{"formula": "Zr-doped SrTiO3 perovskite (1 Zr replacing Ti per 4 f.u.)", "case": "(111) film clamped to the lattice of SrRuO3, space group P1, pseudocubic axes a ≤ b ≤ c", "xc": "GGA-PBEsol", "remark": "the same calculation in PBEsol on the r2SCAN+rVV10 structure missed its lab check; for one orientation of the dopants", "electronic contribution to the permittivity along a": 5.68, "bb component of the electronic dielectric tensor": 5.69, "ε∞ (E ∥ c)": 5.56}
{"formula": "4H-silicon carbide", "sg": "P63mc", "case": "H in an interstitial position (H_i), in its lowest form at each charge", "xc": "HSE06 hybrid DFT", "remark": "not checked against measurements", "(1+/1−) CTL above the VBM [eV]": 1.77, "pressure dependence of the (+1/-1) level above EV, d(ET − EV)/dP [meV/GPa]": 2, "pressure coefficient of EC − ε(+1/-1) [meV/GPa]": 0}
{"formula": "free pair of neutral copper and indium atoms", "case": "lowest electronic state found, classical scattering by the repulsive part of the potential, Cu striking In at rest, by laboratory energy", "xc": "scalar-relativistic r2SCAN", "remark": "not checked against measurements", "nuclear stopping cross-section εn at an incident energy of 155 eV [eV Å²]": 311, "nuclear stopping cross-section εn at an incident energy of 466 eV [eV Å²]": 595, "nuclear stopping cross-section εn at an incident energy of 1553 eV [eV Å²]": 1070, "nuclear stopping cross-section εn at an incident energy of 4660 eV [eV Å²]": 1720}
{"formula": "bare W(110) surface", "case": "reaction HBpin → B(pin)* + H* (HBpin = pinacolborane), 1.13 nm² cell, gas at 10 Pa", "xc": "transition-state theory on rev-vdW-DF2//r2SCAN+rVV10", "remark": "this method missed its lab check on sticking probabilities; assumes that the H is carried off", "log10(r_net / s⁻¹) per site at 150 °C, competing reactions neglected": 4.4, "log10(r_net / s⁻¹) per site at 250 °C, competing reactions neglected": 4.3, "log10(r_net / s⁻¹) per site at 350 °C, competing reactions neglected": 4.3, "log10(r_net / s⁻¹) per site at 450 °C, competing reactions neglected": 4.2}
{"formula": "fluorinated rutile TiO2(110) (5.2 terminal F/nm², 5.2 bridging F/nm²)", "case": "etch step *TiF2 + HCl(g) → *TiF2-Cl + H (on 1 O) (HCl splitting its H-Cl bond), at a site where one Ti atom starts bonded to O at 1.86, O at 1.90, O at 1.90, O at 2.02, F at 1.97, F at 1.97 Å, 1.15 nm² cell", "xc": "HSE06-D3(BJ)//r2SCAN+rVV10", "remark": "not checked against measurements; sensitive to the slab's thickness; the surface is metastable, as it has a lower form", "ΔE_ads before reaction (negative if bound) [eV]": -0.25}
{"formula": "hydroxylated (0001) surface of α-Al2O3 with a bridging OH density of 15.3 nm⁻²", "case": "reaction O-H* + AlEt3 → O-AlEt2* + C2H6 (first ligand exchange), 1.37 nm² cell", "xc": "r2SCAN+rVV10", "product-state bond length of the newly formed Al–O bond [Å]": 1.77}
{"formula": "gas-phase reaction SnH2I2 → SnH2I + I", "xc": "a collision-limit estimate on r2SCAN-D4//PBE0-D3(BJ)", "remark": "not checked against measurements", "upper limit of log10 k∞ (k∞ in s⁻¹) at 200 °C": -10.6, "upper limit of log10 k∞ (k∞ in s⁻¹) at 300 °C": -5.8, "upper limit of log10 k∞ (k∞ in s⁻¹) at 400 °C": -2.5}
{"formula": "amorphous hydrogenated silicon with 10 at.% hydrogen content (simulated as H12Si108)", "case": "one Ne atom, at one cell's bottleneck, in a ring of 8 Si atoms, centred 1.15 Å from the nearest atom of the undisturbed glass, closest contact Ne to H 2.02 Å", "xc": "r2SCAN on r2SCAN+rVV10 geometries", "remark": "not checked against measurements; a learned potential made the glass; the top is approximate, as no saddle converged", "permeation barrier (highest point on the lowest-barrier path through the glass, relative to the free gas) [eV]": 2.26, "diffusion activation energy ED (maximum along the most favourable pathway through the glass, measured from the most stable site) [eV]": 2.32}
{"formula": "amorphous AlOF model", "case": "ligand transfer F* + TiCl4 → Cl* + TiFCl3, which hands Cl to a top Al atom (originally bonded to 4 F and 2 O), 1.39 nm² cell", "xc": "transition-state theory on RPBE//r2SCAN+rVV10", "remark": "r2SCAN+rVV10 missed its lab check on barriers; a higher saddle may lie on the way; a lower path may exist; one site of one small amorphous model; the barrier may be largely the molecule's release from another site; the products lie above the transition state; the starting site has a lower form", "log10 r (r in s⁻¹ per free site) from the gas phase at 1 Torr, 250 °C": -19.7, "log10 r (r in s⁻¹ per free site) from the gas phase at 1 Torr, 350 °C": -16.5}
{"formula": "gaseous RuO2Cl2", "case": "name: dichlorodioxoruthenium", "xc": "B2GP-PLYP-D3(BJ)//ωB97X-D3(BJ)", "singlet–triplet splitting ΔEST (triplet minus singlet, no ZPE) [eV]": 0.80}
{"formula": "a-GaZnO (Ga:Zn = 1:1)", "case": "O atom (of those within 4 Å) whose 1s level changes most at an O vacancy holding one H (charge -1; with two electrons trapped on metals)", "xc": "LAK on r2SCAN geometries", "remark": "such values missed their lab check; a learned potential made the glass; most sites are probably less stable than at charge +1", "average magnitude of C_Q = e²qQ/h for ¹⁷O across 6 sites [MHz]": 3.99, "smallest absolute ¹⁷O quadrupole coupling constant C_Q among 6 sites [MHz]": 1.63, "upper end of the range of ¹⁷O C_Q magnitudes across 6 sites [MHz]": 4.90, "¹⁷O NQCC (C_Q) magnitude scatter (1σ, N = 6 sites) [MHz]": 1.20}
{"formula": "non-crystalline InGaZnO4 formed by cooling at 3 kelvin per picosecond", "case": "O atom (bonded to 2 Ga and 2 Zn; 3.27 Å from the defect) at an O vacancy holding one H (charge -1; as H on metal; the missing O was bonded to 2 In, 1 Ga and 1 Zn; nearest metals In at 1.3 Å, In at 2.1 Å, Ga at 2.3 Å, Zn at 2.7 Å and Ga at 3.4 Å)", "xc": "r2SCAN meta-GGA", "remark": "such values missed their lab check; a learned potential made the glass; metals trap two of the electrons, and in HSE06 such forms are almost never as stable as charge +1", "¹⁷O NMR quadrupolar coupling parameter C_Q [MHz]": 2.65, "η (EFG)": 0.64}
{"formula": "gas-phase dissociative ionization e⁻ + AlBr3(py) → AlBr3⁺ + pyridine + 2 e⁻", "case": "py: pyridine", "xc": "B2GP-PLYP-D3(BJ)//ωB97X-D3(BJ)", "remark": "not checked against measurements", "thermochemical threshold at 0 K [eV]": 12.18}
{"formula": "aqueous cleavage of the Si-Si bond of SiH2(OH)-SiH2BH3⁻ (a cluster model of boron-doped silicon) by water", "case": "3 further explicit waters, in pure water, direct path with no adduct", "xc": "r2SCAN-D4/SMD//B3LYP-D4", "remark": "this method missed its lab check", "Gibbs energy of activation at 25 °C taken as the largest increase from the reactants or any preceding minimum [kJ mol⁻¹]": 162.3, "log10 of the per-bond transition state theory rate in s⁻¹ at 25 °C in pure H2O": -15.6}
{"formula": "Si-O bond breaking by HCl in the water-solvated Si(CH3)(OH)2-OSiH3 cluster model of a low-permittivity organosilicate", "case": "3 further explicit waters, etchant at 1 mol/L, its parts already together, associative path", "xc": "ωB97M-V/C-PCM//B3LYP-D4", "remark": "this method missed its lab check; in ωB97M-V/SMD it lies below a neighboring minimum, so is no barrier from that side", "free energy of the second transition state (Si–O bond breaking) relative to the isolated reactants at 25 °C [kJ mol⁻¹]": 80.1}
{"formula": "amorphous In-Ga-Zn oxide (In:Ga:Zn = 1:3:6)", "case": "O atom (bonded to 1 In and 3 Zn; 2.99 Å from the defect) at an O vacancy holding one H (charge -1; as H on metal; the missing O was bonded to 1 Ga and 3 Zn; nearest metals Zn at 1.4 Å, Zn at 1.4 Å, Zn at 1.6 Å, Zn at 3.4 Å and Zn at 3.4 Å)", "xc": "HSE06 on r2SCAN geometries", "remark": "such values missed their lab check; a learned potential made the glass; metals trap two of the electrons, and in HSE06 such forms are almost never as stable as charge +1; the sign means little, as η is near 1", "¹⁷O NMR quadrupolar coupling parameter C_Q [MHz]": -2.14}
{"formula": "rhombohedral germanium monotelluride", "case": "Co in an interstitial position (Co_i)", "xc": "DD-RSH-CAM", "remark": "a lower state may be missing; a further charge may be stable; this method missed its lab check", "most positive stable charge [e]": 2, "lower end of the stable charge-state range [e]": 0.00}
{"formula": "CH3C(O)CC(CH2)O* → CH3C(O)CC(CH)O* + H* on Ir(211)", "xc": "optB88-vdW//rev-vdW-DF2", "remark": "not checked against measurements", "reaction energy with each species adsorbed separately [eV]": -0.16}
{"formula": "interstitial H near the interface of SiO2 on Si0.75Ge0.25(001) strained to Si", "case": "5.6 Å into the amorphous SiO2 from interface 1, bonded to 1 O at charge +1, bonded to 1 Si at charge -1", "xc": "r2SCAN meta-GGA", "remark": "one site in one model; one charge is only metastable; its depth differs with its charge; the same calculation in HSE06 missed its lab check", "(0/-1) charge transition level above the VBM of Si0.75Ge0.25 [eV]": -0.22}
{"formula": "wurtzite aluminum nitride", "sg": "P63mc", "case": "interstitial Sb (Sb_i) diffusion, path: the lowest for long-range travel within one plane, charge -1", "xc": "GGA-PBEsol", "remark": "depends on the cell's size; not checked against measurements", "diffusion energy barrier [eV]": 2.24}
{"formula": "titanium-doped Hf0.5Zr0.5O2, antipolar orthorhombic phase (Pbca), dopant concentration 6.25% of cation sites", "case": "clamped to the polar phase's (001) plane at +1% biaxial strain, in its own lowest orientation, one quasi-random Hf15Zr15Ti2O64 cell", "xc": "HSE06 on r2SCAN+rVV10 geometries", "remark": "not checked against measurements", "energy difference from the polar Pca2_1 film, E − E_film(Pca2_1) [meV per formula unit]": -1.4}
{"formula": "HfCl4 on β-Si3N4(0001) with 6.0 Cl and 6.0 NH per nm²", "case": "coverage 0.67 per nm², intact", "xc": "HSE06-D3//r2SCAN+rVV10", "remark": "not checked against measurements", "Ead (negative values indicate attraction to the surface) [eV]": -0.46}
{"formula": "first transition state in the aqueous oxidation of the Si-H bond of SiHF2-H by H2O2", "case": "3 further explicit waters, etchant at 1 mol/L, multistep oxidation; at this point: Si-O forms and H transfer", "xc": "B3LYP-D4/C-PCM", "Si–H_LG distance (LG: leaving group) [Å]": 1.476, "magnitude of the imaginary wavenumber [1/cm]": 373, "Si-O distance (forming bond) [Å]": 1.980, "entering group–reaction centre–leaving group angle [degrees]": 87}
{"formula": "gaseous Ir(acac)2⁻", "case": "singlet, anion of: bis(acetylacetonato)iridium", "xc": "ωB97X-D3(BJ)", "Ir–O distance (center to ligand) [Å]": 2.019, "minimum O-Ir-O angle [degrees]": 85, "largest O–Ir–O bond angle [degrees]": 180}